Calculated properties

Within vdW-DF-cx, the (11-20) surface of ScBN2 (P3m1) (9.1 Å film) is found to have a computed minimum direct band gap of 1.321 eV.

perovskite YGaO3(001) (Pnma) (thickness t = 10.5 Å) was studied in HSE03+SOC, where its computed minimum direct band gap equals 4.115 eV.

strontium phosphide(10-10) (P-3m1) (thickness t = 13.2 Å) was studied in HSE, where its computed minimum direct band gap equals 0.366 eV.

ScCuOS(100) (P4/nmm) (thickness t = 7.2 Å) was studied in r2SCAN+D3(BJ)-ATM (remark: doubtful: the cells may differ in a second way, such as a distortion that only some of them made, so their differences needn't come from the stated change), where its computed minimum direct band gap equals 1.899 eV.

lead diselenide(100) (I4/mcm) (thickness t = 12.8 Å) was studied in TASK, where its computed minimum direct band gap equals 1.117 eV.

CsAlTe2 (I4/mcm) was studied in rVV10, where its computed minimum direct band gap equals 2.049 eV.

A sheet of HfSeH2 (R-3m) (1 layer) was studied in HSE12s+SOC, where its computed minimum direct band gap equals 1.701 eV and its harmonic mean of the directional hole effective masses equals 0.424 m_0.

Within HSE, a film with its surfaces parallel to the (100) planes of RbMgAgTe2 (ca. 9 Å thick) is found to have a computed minimum direct band gap of 2.204 eV.

Within PBE0@PBE, a film with its surfaces parallel to the (001) planes of zirconium dioxide (t ≈ 8 Å, outermost O atoms replaced with Se) is found to have a computed minimum direct band gap of 2.978 eV.

Within HISS, BaMg2O3(100) (Immm) (thickness t = 8.9 Å) is found to have a computed minimum direct band gap of 4.200 eV.

The (100) surface of Rb2CaCl2I2 (I4/mmm) (13.3 Å film) was studied in HSEsol, where its computed minimum direct band gap equals 4.626 eV.

The (11-20) surface of AlGeO3 (P-31m) (7.3 Å film) was studied in HSE, where its computed minimum direct band gap equals 4.100 eV.

SnO2 (Pnma) was studied in TASK, where its computed minimum direct band gap equals 3.163 eV. When SnO2 (tetragonal, P42/mnm) is measured, the band gap is 3.6 eV.

A film with its surfaces parallel to the (100) planes of barium copper sulfur fluoride (t ≈ 8 Å, outermost F atoms replaced with Cl) was studied in N12-SX, where its computed minimum direct band gap equals 2.832 eV.

Within r²SCAN, HgGa4Sb4Te (R3m) (remark: doubtful: the gap is so narrow that the bands may be crossed or inverted) is found to have a computed minimum direct band gap of 0.125 eV.

BaPb2F5I(100) (P4/nmm) (thickness t = 12.0 Å) was studied in HSE, where its computed minimum direct band gap equals 4.176 eV.